According to r2SCAN with HSE06 band edges, interstitial Cl in ZrSiO4 in I41/amd (remark: a lower state may be missing; an unsure finite-size correction; the host's gap may be too narrow) has a (4+/3+) defect level above the top of the valence band of 0.55 eV, a (4+/3+) defect level below the bottom of the conduction band of 5.90 eV, a (3+/+) defect level above the top of the valence band of 1.55 eV and a (3+/+) defect level below the bottom of the conduction band of 4.90 eV.
According to HSE06-D3(BJ)//r2SCAN+rVV10, the etch step *Ga + *NH2 + HCl(g) + H2O(g) → *Ga-Cl + H2O(g) + NH3(g) (HCl turning NH2 into NH3, with H2O as the proton's relay) on GaN(101̄0) facet whose top Ga atoms each carry one NH₂ and whose top N atoms each carry one H (lateral cell size: 0.99 nm²) (remark: not checked against measurements) has a pre-reaction coadsorption energy of the two molecules (negative values indicate binding) of -1.06 eV, a reaction energy from separated reactants to separated products of -1.10 eV, a reaction energy from separated reactants to separated products at the most favorable site found of -1.20 eV, an energy of the adsorbed products relative to the separated reactants of -2.05 eV and an energy required to desorb both gaseous products of 0.95 eV.